* RuCuAl in Cmmm: DFT-r2SCAN states at the Fermi level per eV per atom of its element (Ru 4d) 0.84, states at the Fermi level per eV per atom of its element (Cu 3d) 0.18, states at the Fermi level per eV per atom of its element (Al 3p) 0.13
* Sc7Mg5 in Cm: DFT-r2SCAN states at the Fermi level per eV per atom of its element (Sc 3d) 0.91
* Rh2NdGe2 in I4/mmm: DFT-r2SCAN states at the Fermi level per eV per atom of its element (Nd 5d) 0.82, states at the Fermi level per eV per atom of its element (Rh 4d) 0.55, states at the Fermi level per eV per atom of its element (Ge 4s) 0.027, states at the Fermi level per eV per atom of its element (Ge 4p) 0.28
* GaRhNb2 in Pmmm: DFT-r2SCAN states at the Fermi level per eV per atom of its element (Nb 4d) 0.73, states at the Fermi level per eV per atom of its element (Rh 4d) 0.36, states at the Fermi level per eV per atom of its element (Ga 4s) 0.052, states at the Fermi level per eV per atom of its element (Ga 4p) 0.18
* Ca2Cu15Ga2 in R-3m: DFT-r2SCAN states at the Fermi level per eV per atom of its element (Ca 3d) 0.34, states at the Fermi level per eV per atom of its element (Cu 3d) 0.11, states at the Fermi level per eV per atom of its element (Ga 4s) 0.066, states at the Fermi level per eV per atom of its element (Ga 4p) 0.71
* Y3GeS2 in Immm: DFT-r2SCAN states at the Fermi level per eV per atom of its element (Y 4d) 0.40, states at the Fermi level per eV per atom of its element (Ge 4s) 0.003, states at the Fermi level per eV per atom of its element (Ge 4p) 0.14, states at the Fermi level per eV per atom of its element (S 3p) 0.053
* AuTi in P4/mmm: DFT-r2SCAN states at the Fermi level per eV per atom of its element (Ti 3d) 1.10, states at the Fermi level per eV per atom of its element (Au 5d) 0.14
* V2CrRh5 in Pbam: DFT-r2SCAN states at the Fermi level per eV per atom of its element (V 3d) 0.77, states at the Fermi level per eV per atom of its element (Cr 3d) 0.49, states at the Fermi level per eV per atom of its element (Rh 4d) 0.36
* SnInNi2 in Pmmn: DFT-r2SCAN states at the Fermi level per eV per atom of its element (Ni 3d) 0.43, states at the Fermi level per eV per atom of its element (In 5s) 0.071, states at the Fermi level per eV per atom of its element (In 5p) 0.36, states at the Fermi level per eV per atom of its element (Sn 5s) 0.065, states at the Fermi level per eV per atom of its element (Sn 5p) 0.42
* InPtNiHf in F-43m: DFT-r2SCAN states at the Fermi level per eV per atom of its element (Hf 5d) 0.70, states at the Fermi level per eV per atom of its element (Ni 3d) 0.76, states at the Fermi level per eV per atom of its element (Pt 5d) 0.30, states at the Fermi level per eV per atom of its element (In 5s) 0.031, states at the Fermi level per eV per atom of its element (In 5p) 0.33
* Al7Hf3 in C2/m: DFT-r2SCAN states at the Fermi level per eV per atom of its element (Hf 5d) 0.69, states at the Fermi level per eV per atom of its element (Al 3p) 0.16
* CoMg3Sc3 in Fd-3m: DFT-r2SCAN states at the Fermi level per eV per atom of its element (Sc 3d) 1.30, states at the Fermi level per eV per atom of its element (Co 3d) 0.45
* Zn2PtNi in I4/mmm: DFT-r2SCAN states at the Fermi level per eV per atom of its element (Ni 3d) 0.45, states at the Fermi level per eV per atom of its element (Pt 5d) 0.17, states at the Fermi level per eV per atom of its element (Zn 3d) 0.009
* CdCoCe in Cmcm: DFT-r2SCAN states at the Fermi level per eV per atom of its element (Ce 5d) 0.39, states at the Fermi level per eV per atom of its element (Ce 4f) 0.80, states at the Fermi level per eV per atom of its element (Co 3d) 0.26, states at the Fermi level per eV per atom of its element (Cd 4d) 0.004
* Pd8Cu2In in C2/m: DFT-r2SCAN states at the Fermi level per eV per atom of its element (Pd 4d) 0.77, states at the Fermi level per eV per atom of its element (Cu 3d) 0.20, states at the Fermi level per eV per atom of its element (In 5s) 0.069, states at the Fermi level per eV per atom of its element (In 5p) 0.18
* In2Ag6Sr in P4/mmm: DFT-r2SCAN states at the Fermi level per eV per atom of its element (Sr 4d) 0.49, states at the Fermi level per eV per atom of its element (Ag 4d) 0.045, states at the Fermi level per eV per atom of its element (In 5s) 0.054, states at the Fermi level per eV per atom of its element (In 5p) 0.70